r²SCAN+rVV10 run on tetragonal Ag₂BiI₅ (I4/m) finished: DOS effective mass of electrons mde = 2.50 m0, smallest principal value of the conduction-band effective mass tensor = 0.07 m0, largest principal value of the conduction-band effective mass tensor = 24.67 m0, splitting between the lowest and next conduction bands at the conduction band minimum = 1.99 eV, m*_DOS,h = 1.08 m0, smallest principal effective mass of holes = 1.03 m0
r²SCAN+rVV10 run on orthorhombic NaCN (Imm2) finished: DOS effective mass of electrons mde = 2.18 m0, smallest principal value of the conduction-band effective mass tensor = 0.74 m0, largest principal value of the conduction-band effective mass tensor = 3.27 m0, splitting between the lowest and next conduction bands at the conduction band minimum = 0.79 eV, m*_DOS,h = 15.55 m0, smallest principal effective mass of holes = 1.74 m0
r²SCAN+rVV10 run on monoclinic HfS₃ (P2₁/m) finished: DOS effective mass of electrons mde = 1.36 m0, smallest principal value of the conduction-band effective mass tensor = 0.28 m0, largest principal value of the conduction-band effective mass tensor = 14.25 m0, splitting between the lowest and next conduction bands at the conduction band minimum = 0.79 eV, m*_DOS,h = 2.13 m0, smallest principal effective mass of holes = 0.41 m0
r2SCAN run on triclinic Ag₃HgAsO₄ (P1) finished: DOS effective mass of electrons mde = 0.36 m0, smallest principal value of the conduction-band effective mass tensor = 0.22 m0, largest principal value of the conduction-band effective mass tensor = 0.52 m0, splitting between the lowest and next conduction bands at the conduction band minimum = 3.57 eV, m*_DOS,h = 1.94 m0, smallest principal effective mass of holes = 0.67 m0
r2SCAN run on MoAsTe2 (P-3m1) finished: DOS effective mass of electrons mde = 4.70 m0, smallest principal value of the conduction-band effective mass tensor = 0.71 m0, largest principal value of the conduction-band effective mass tensor = 2.00 m0, splitting between the lowest and next conduction bands at the conduction band minimum = 0.38 eV, m*_DOS,h = 2.38 m0, smallest principal effective mass of holes = 1.45 m0
r2SCAN run on rhombohedral TlSbS₂ (R3̄m) finished: DOS effective mass of electrons mde = 0.468 m0, smallest principal value of the conduction-band effective mass tensor = 0.192 m0, largest principal value of the conduction-band effective mass tensor = 0.209 m0, splitting between the lowest and next conduction bands at the conduction band minimum = 1.31 eV, m*_DOS,h = 0.283 m0, smallest principal effective mass of holes = 0.272 m0
r²SCAN+D4 run on tetragonal BiOI finished: DOS effective mass of electrons mde = 0.82 m0, minimum interband spacing to the next-higher band over near-edge electron states = 0.62 eV, smallest principal value of the conduction-band effective mass tensor = 0.21 m0, largest principal value of the conduction-band effective mass tensor = 31.04 m0, splitting between the lowest and next conduction bands at the conduction band minimum = 0.73 eV, m*_DOS,h = 3.90 m0
r2SCAN run on monoclinic Tl₂MgZrS₄ (C2/c) finished: DOS effective mass of electrons mde = 1.42 m0, smallest principal value of the conduction-band effective mass tensor = 0.79 m0, largest principal value of the conduction-band effective mass tensor = 1.15 m0, splitting between the lowest and next conduction bands at the conduction band minimum = 0.35 eV, m*_DOS,h = 0.48 m0, smallest principal effective mass of holes = 0.17 m0
r²SCAN+rVV10 run on orthorhombic ordered InI₀.₅Br₀.₅ (Amm2) finished: DOS effective mass of electrons mde = 0.42 m0, smallest principal value of the conduction-band effective mass tensor = 0.16 m0, largest principal value of the conduction-band effective mass tensor = 0.49 m0, splitting between the lowest and next conduction bands at the conduction band minimum = 1.29 eV, m*_DOS,h = 0.61 m0, smallest principal effective mass of holes = 0.13 m0
r2SCAN run on trigonal TlGeSbO₆ (P312) finished: DOS effective mass of electrons mde = 0.18 m0, smallest principal value of the conduction-band effective mass tensor = 0.18 m0, largest principal value of the conduction-band effective mass tensor = 0.19 m0, m*_DOS,h = 14.15 m0, smallest principal effective mass of holes = 1.65 m0, maximum eigenvalue of the hole effective-mass tensor = 16.22 m0
r²SCAN+D4 run on Hg7Br4 (C2/m) finished: DOS effective mass of electrons mde = 0.59 m0, minimum interband spacing to the next-higher band over near-edge electron states = 0.89 eV, smallest principal value of the conduction-band effective mass tensor = 0.11 m0, largest principal value of the conduction-band effective mass tensor = 1.51 m0, splitting between the lowest and next conduction bands at the conduction band minimum = 1.20 eV, m*_DOS,h = 0.69 m0
r2SCAN run on monoclinic HgMoO₄ (C2/c) finished: DOS effective mass of electrons mde = 1.97 m0, smallest principal value of the conduction-band effective mass tensor = 0.38 m0, largest principal value of the conduction-band effective mass tensor = 2.72 m0, splitting between the lowest and next conduction bands at the conduction band minimum = 0.49 eV, m*_DOS,h = 2.94 m0, smallest principal effective mass of holes = 0.86 m0